Simulation summary

single Mo adatom at a close-packed step on Mo(110) with Ag in every other edge site by RPBE (remark: the same calculation in r2SCAN+rVV10 missed its lab check on metal adatoms; the adatom is metastable, as it's lower once it enters or rearranges the surface; the added element's arrangement is assumed) → atomic adsorption energy at the ascending step edge, relative to the free atom (negative if bound) -5.188 eV
a 4-layer stack of MoSe2 in AbA BcB CbC BaB stacking, sites lettered from the bottom, anions in capitals by rev-vdW-DF2 (remark: not checked against measurements) → difference in mean electrostatic potential at the atomic sites (layer 2 minus layer 1, counted from the bottom) -42.8 mV, difference in mean electrostatic potential at the atomic sites (layer 3 minus layer 2, counted from the bottom) -2.4 mV, difference in mean electrostatic potential at the atomic sites (layer 4 minus layer 3, counted from the bottom) -61.9 mV